Calculated properties

[DD-PBE0 on HSE06 geometries] hafnon (HfSiO₄), O vacancy defect complexed with F replacing O (Vac_{O}–F_{O}), charge 0, spin 1/2, about Cs symmetry, nucleus: O with 1 Si at 1.63 Å and 2 Hf at 2.12 to 2.25 Å, 3.03 Å from the atom with the most spin, mean of 2 alike (remark: this charge is never the stable one): isotropic ¹⁷O hyperfine coupling a = -28.8 MHz, axial ¹⁷O hyperfine coupling b (A∥ = a + 2b) = -6.28 MHz, net spin on the atom (in its Voronoi cell) = 0.054 electrons
[transition-state theory on RPBE with r2SCAN+rVV10's prefactor] single Ti adatom on 1.5% biaxially tensile-strained Ru(0001) (remark: not checked against measurements): rate per path of hopping in the easiest direction (25 °C) = 4.4e+06 s⁻¹, rate per path of hopping in the easiest direction (100 °C) = 7e+07 s⁻¹, rate per path of hopping in the easiest direction (250 °C) = 1.6e+09 s⁻¹, rate per path of hopping in the easiest direction (400 °C) = 9.4e+09 s⁻¹
[HSE] cubic In₂O₃, Ni interstitial defect (Niᵢ), at the energy minimum of the migration path (remark: not checked against measurements): relaxation volume (charge +2, Fermi level at the valence band top) = 6.7 Å³, relaxation volume (charge +2, Fermi level at the conduction band bottom) = 18.5 Å³
[r2SCAN+rVV10] Ir(111) (clean), band of the bend of CH bonded to two C and Pt (the 4th highest in wavenumber of 4 such; one mode per cell) at the reacting site after the step Pt(MeCp)Me3 → C9H15Pt* + H* (Pt(MeCp)Me3 dissociates at a C-H bond of the ring's methyl), cell area 1.0 nm² (remark: not checked against measurements; the product may have lower forms): infrared intensity (per cell, field normal to the surface) = 5.0 km/mol
[HSE06 on r2SCAN geometries] amorphous InGaZnO_x (In/Ga/Zn molar ratio 1/2/1), Ga atom (bonded to 4 O; 3.21 Å from the defect) at an O vacancy holding one H (charge -1; as H on metal; the missing O was bonded to 1 In, 1 Ga and 1 Zn; nearest metals Ga at 1.6 Å, Zn at 1.7 Å, In at 2.5 Å, Zn at 3.2 Å and Ga at 3.2 Å) (remark: such values missed their lab check; a learned potential made the glass; metals trap two of the electrons, and in HSE06 such forms are almost never as stable as charge +1): quadrupole coupling C_Q of ⁷¹Ga = 9.2 MHz
[G0W0@ωB97X-D3(BJ)//ωB97X-D3(BJ)] gaseous GaMe2(hmds), name: (bis(trimethylsilyl)amido)dimethylgallium: binding energy of occupied level 1 (counted from the highest, with levels of like energy grouped) = 8.6 eV
[ωB97M-V//r2SCAN+rVV10] hydroxylated wurtzite ZnO(0001) (5.6 bridging OH nm⁻²), reaction OH* + HCOOH → O2CH* + H2O (surface group's replacement), 1.08 nm² surface cell (remark: not checked against measurements; the polar slab has an unscreened field; the product isn't quite the equation's): reaction energy (from the separated reactants to the separated products) = -0.99 eV, reaction energy (from the separated reactants to the adsorbed products, before desorption) = -2.07 eV, desorption energy of the gaseous product = 1.08 eV
[HSE06 on r2SCAN geometries] gallium zinc oxide (amorphous, 2 Ga per 1 Zn), O atom (bonded to 1 Ga and 2 Zn; 3.09 Å from the defect) at an O vacancy (charge 0; the missing O was bonded to 2 Ga and 2 Zn; nearest metals Zn at 1.6 Å, Zn at 1.6 Å, Ga at 1.9 Å, Ga at 2.5 Å and Ga at 3.5 Å) (remark: such values missed their lab check; a learned potential made the glass): quadrupole coupling C_Q of ¹⁷O = 5.52 MHz
[r2SCAN with half a core hole] indium gallium oxide (amorphous, 1 In per 2 Ga), O atom (neighbours Ga at 1.86 Å (which has 4 O), Ga at 1.87 Å (4 O), In at 2.10 Å (4 O)), melt-quench model no. 7, without defects, 1 eV smearing, energy calibration from the experimental ZnO peak position (remark: such values missed their lab check; a learned potential made the glass): onset of the O K-edge absorption (where the cross-section reaches 0.25 Mb) = 532.21 eV, centroid of the O K-edge absorption (over 528 to 548 eV) = 538.70 eV, peak energy of the O K-edge absorption (1st of 3 peaks) = 536.1 eV, peak energy of the O K-edge absorption (2nd of 3 peaks) = 538.1 eV, peak energy of the O K-edge absorption (3rd of 3 peaks) = 541.0 eV
[ωB97M-V//ωB97X-D3(BJ)] gas-phase protolysis MoHCp2(OH) + H2O → MoCp2(OH)2 + H2: Eckart tunneling factor at the highest transition state (100 °C) = 2.8, Eckart tunneling factor at the highest transition state (200 °C) = 1.8, Eckart tunneling factor at the highest transition state (300 °C) = 1.5, Eckart tunneling factor at the highest transition state (400 °C) = 1.3
[DD-r2SCAN] A-La₂O₃, Zr replacing La complexed with F replacing O (Zr_{La}–F_{O}), most favourable atomic arrangement for each defect charge (remark: not checked against measurements): relaxation volume (charge 0) = -1.2 Å³, slope of the formation energy with tensile biaxial strain in the (001) plane (charge 0) = -24 meV/%, slope of the formation energy with tensile strain under uniaxial stress along [100] (charge 0, minimum over orientations) = -54 meV/%, slope of the formation energy with tensile strain under uniaxial stress along [100] (charge 0, maximum over orientations) = 32 meV/%
[PBEsol on r2SCAN geometries] In_i in amorphous Y₂O₃, charge state q = +1, electron chemical potential at midgap, average over the cells' most stable sites (remark: not checked against measurements; a learned potential made the glass; the glass settled further in some cells): solution energy (against bulk In) = 0.14 eV, solution energy (against a free In atom) = -2.59 eV
[LAK on r2SCAN geometries] amorphous InGaZnO_x (In/Ga/Zn molar ratio 3/1/1), In atom (bonded to 5 O; to 6 O without the defect; 2.46 Å from the defect) at an O vacancy holding one H (charge +1; as H on metal; the missing O was bonded to 2 In and 2 Zn; nearest metals Zn at 1.7 Å, Zn at 1.8 Å, In at 2.5 Å, In at 2.7 Å and Zn at 3.6 Å) (remark: such values missed their lab check, which had only other elements; a learned potential made the glass): quadrupole coupling C_Q of ¹¹⁵In = -258 MHz
[DD-PBE0 on HSE06 geometries] wurtzite GaN (P6₃mc), Mg replacing Ga complexed with Be replacing Ga (Mg_{Ga}–Be_{Ga}), charge -1, spin 1/2, about C1 symmetry, nucleus: N with 1 Be at 1.83 Å and 3 Ga at 1.94 to 1.96 Å, 2.79 Å from the atom with the most spin (remark: the sign means little, as η is near 1): quadrupole coupling eQVzz/h of ¹⁴N = -0.65 MHz
[ωB97M-V/SMD//B3LYP-D4 with 12 explicit outer waters and a learned potential's vibrations] the aqueous conversion of [Ce(C5H7NO4)(H2O)5]⁺ (square antiprismatic, doublet, ligand bound by 1 amine N and 2 carboxyl O) to [Ce(C5H7NO4)(H2O)6]⁺ (capped square antiprismatic, doublet, ligand bound by 1 amine N and 2 carboxyl O), balanced by liquid water; ligand, in any protonation state: L-glutamate (remark: not checked against measurements; unsure by about 10 kJ/mol): standard Gibbs energy change at 25 °C = 11.0 kJ/mol
[HSE06 ΔSCF on r2SCAN+rVV10 geometries] HfO₂(1̄11) (monoclinic, fluorinated, F coverage 18.3 nm⁻²), surface Hf atom (bonded to 3 O and 4 F, and to N of the adsorbate; 2.0 Å below the adsorbate-free surface's top heavy atom) beside intact adsorbed HNMe2, surface coverage 0.76 nm⁻² (remark: its lab check passed, but had no case like this; the surface is metastable, as it has a lower form; its calibration, in a metal, may not carry over; a bond of the surface opens; less sure for a transition metal in a compound): core-level Hf 4f7/2 binding energy (from the vacuum level of the adsorbate-free surface, calibrated to one measured line) = 24.91 eV